Y3N2S (space group P-3m1) by r2SCAN → energy width ΔE of the transparent range above the lowest plasmon resonance 1.16 eV, width of the photon-energy range with indefinite permittivity 0.43 eV, C* 20, lightness index L* 40, CIELAB red–green component 20, CIE b* -1
ScCa4N3 (space group No. 166) by r2SCAN → energy width ΔE of the transparent range above the lowest plasmon resonance 0.72 eV, width of the photon-energy range with indefinite permittivity 0.92 eV, C* 9, lightness index L* 53, CIELAB red–green component -2, CIE b* -9
La3Sr2B24H4 (space group No. 139) by r2SCAN → energy width ΔE of the transparent range above the lowest plasmon resonance 0.51 eV, width of the photon-energy range with indefinite permittivity 0.53 eV, C* 14, lightness index L* 52, CIELAB red–green component -9, CIE b* -11
La5Sr4C18 (space group No. 15) by r2SCAN → energy width ΔE of the transparent range above the lowest plasmon resonance 0.49 eV, width of the photon-energy range with indefinite permittivity 0.00 eV, C* 44, lightness index L* 42, CIELAB red–green component 42, CIE b* 14